Calculated properties

With rMS-RPBEl, we obtain for the (11-20) CaSnTeO6 surface (P312, #149) (10.6 Å film) (remark: doubtful: it includes the strain energy of another functional's geometry) a surface energy of 1.2 J/m².